Task: estimate the PET-OMat-S (machine-learned potential) result for stannite Cu₂CoGeSe₄ (remark: not the ground state).
Answer: ΔEf -0.20 eV/atom

Q: What does r2SCAN give for K₂LiSb [Cmcm, #63]?
A: The ΔEf is -0.62 eV/atom.

Task: estimate the r2SCAN result for RhCu₅ [R32, #155].
Answer: ΔEf 0.03 eV/atom

Task: estimate the HSE06 result for IrPtNi₃Al₅ [P4mm, #99] (remark: doubtful: it includes the strain energy of another functional's geometry).
Answer: ΔEf -0.90 eV/atom

Q: What does PBEsol give for Ta₂TiGe₃C₆ [P3m1, #156]?
A: The ΔEf is 0.27 eV/atom.

Q: What does PBEsol give for Ag3Rh3Ni6Al4 [Cm]?
A: The ΔEf is -0.27 eV/atom.

Q: What does MACE-MPA-0 (machine-learned potential) give for Cu₂BaNb₂O₇ [I4/mmm, #139]?
A: The ΔEf is -2.19 eV/atom.

Task: estimate the HSE06 result for EuNi2In2 [C2/m].
Answer: ΔEf -0.30 eV/atom

Task: estimate the PET-MAD-S 1.6 (machine-learned potential) result for Au5AsS4 [P-1].
Answer: ΔEf 0.02 eV/atom

Task: estimate the PET-OMat-S (machine-learned potential) result for PdCo₆ [C2/m, #12].
Answer: ΔEf 0.05 eV/atom

Q: What does r2SCAN give for BaYPdNiO5 [P4mm]?
A: The ΔEf is -2.14 eV/atom.

Q: What does LDA give for Ca3Nb2O8 [R-3m] (remark: doubtful: it includes the strain energy of another functional's geometry)?
A: The ΔEf is -3.11 eV/atom.